An In atom (bonded to 5 O; 2.82 Å from the defect) at interstitial H (charge -1; as H on metal; nearest metals Zn at 1.8 Å, In at 1.9 Å, Zn at 2.7 Å, Ga at 2.7 Å and In at 2.8 Å) in low-density amorphous InGaZnO4 (5.24 g/cm³) was studied in r²SCAN (remark: such values missed their lab check, which had only other elements; a learned potential made the glass; usually not the lowest form at this charge; includes a lasting rearrangement of the glass), where its quadrupole coupling C_Q of ¹¹⁵In equals 293 MHz and its field-gradient asymmetry η equals 0.43.